DFT results

crystal & symmetry & method & heat of formation [eV/atom] & expt. \\
\hline
CoSi2 & Fm-3m & PBEsol on rescaled r2SCAN geometries & -0.6 & formation enthalpy -24.6 kcal/mol (298 K) \\